DFT results

Ba2ZrGeO6 (Amm2, #38) (with the lattice vectors of Pb2ZrGeO6) was studied in DFT-LDA, where its electron effective mass m* equals 0.40 m_e.

Within DFT-LDA, ZnSn5O6 (P4mm, #99) is found to have an electron effective mass m* of 0.39 m_e.

ordered Si2.75Ge0.25N4 (P1, #1) was studied in GFN1-xTB (tight binding) (remark: doubtful), where its electron effective mass m* equals 1.40 m_e.

Within DFT (PBEsol), PbB2SnO6 (R-3, #148) is found to have an electron effective mass m* of 0.50 m_e.

InAl2N3 (Cmc2_1, #36) ((001)-plane biaxial strain: -2%) was studied in r2SCAN meta-GGA, where its electron effective mass m* equals 0.28 m_e.

Within r2SCAN meta-GGA, α-Ge3N4 is found to have an electron effective mass m* of 0.26 m_e.

Within DFT (PBEsol), Pb2CdWO6 (Imm2, #44) (remark: doubtful) is found to have an electron effective mass m* of 0.45 m_e.

Within DFT-LDA, CHf2O6 (C2, #5) is found to have an electron effective mass m* of 1.59 m_e.

Within DFT (PBE), ordered ZnSn0.5Si0.5O3 (R3, #146) is found to have an electron effective mass m* of 0.23 m_e.

Within DFT (PBE), half-Heusler TiNiGe (F-43m, #216) is found to have an electron effective mass m* of 0.94 m_e.

Within DFT (PBE), ordered Hf0.25Zr0.5Ti0.25Se2 (I-42m, #121) (remark: doubtful: the gap is so narrow that the bands may be inverted) is found to have an electron effective mass m* of 1.65 m_e.

Within DFT (PBE), SnCdO2 (P4mm, #99) (1.5 GPa) is found to have an electron effective mass m* of 0.35 m_e.

YScSi2O7 (C2, #5) was studied in DFT (PBE), where its electron effective mass m* equals 2.02 m_e.

Pb2HfSnO6 (P4/mmm) was studied in DFT (PBEsol), where its electron effective mass m* equals 0.28 m_e.

Within r2SCAN meta-GGA, ordered Sn0.25Si0.75O2 (P2/m, #10) (-0.75% [001] uniaxial strain) is found to have an electron effective mass m* of 0.44 m_e.

Within DFT-LDA, PbSbAsO6 (P312, #149) is found to have an electron effective mass m* of 0.36 m_e.

Within DFT-LDA, B1 CsF is found to have an electron effective mass m* of 0.57 m_e.

Within DFT (PBE), YAlO3 (Imma, #74) ((001)-plane biaxial strain: -2%) is found to have an electron effective mass m* of 0.80 m_e.

ordered GaTe0.25Se0.75 (P3m1, #156) (+1% biaxial strain in (0001), no Poisson relaxation) was studied in PBE+D3(BJ), where its electron effective mass m* equals 0.07 m_e.

CaMgAsI (Pmm2, #25) was studied in DFT-LDA, where its electron effective mass m* equals 0.20 m_e.

Within DFT (PBE), PbZn5SeTe5 (P3m1, #156) (remark: doubtful: the gap is so narrow that the bands may be inverted) is found to have an electron effective mass m* of 0.18 m_e.

BaTiO2S (Pm, #6) (-2.4% [010] uniaxial strain) was studied in DFT (PBE) (remark: doubtful), where its electron effective mass m* equals 1.17 m_e.

WSSe (Cm, #8) ((100)-plane biaxial strain: +1.6%) was studied in PBE+D3(BJ) (remark: doubtful), where its electron effective mass m* equals 0.50 m_e.

Within PBEsol+D3(BJ), GeSi2N4 (Cc) (-1% biaxial strain in the (001) plane) is found to have an electron effective mass m* of 0.83 m_e.